transition-state theory on optB88-vdW//r2SCAN+rVV10 run on Mo(110) (clean surface), reaction MoCl5 → MoCl4* + Cl* at a full inhibitor layer of trimethoxy(phenyl)silane (bound by SiPh(OMe)3 → SiC9H13O3* + ½ H2; 1.3 per nm²), surface cell area 1.54 nm², p = 10 Pa (remark: not checked against measurements; an upper limit; with estimated vibrations) finished: base-10 logarithm of the reactive sticking coefficient, 400 °C = 0.0
transition-state theory on rev-vdW-DF2//r2SCAN+rVV10 run on W(110) (clean surface), reaction [C4H10N]* + MoCl5 → Cl* + [C4H10N]MoCl4 at a full inhibitor layer of butylamine (bound by BuNH2 → C4H10N* + ½ H2; 6.1 per nm²), surface cell area 1.48 nm², p = 10 Pa (remark: not checked against measurements; each molecule is taken to wait as the bound ion; from a constrained structure, not a true saddle; the top may be a constrained point on the way into the layer; with estimated vibrations) finished: base-10 logarithm of the reactive sticking coefficient, 400 °C = -11.2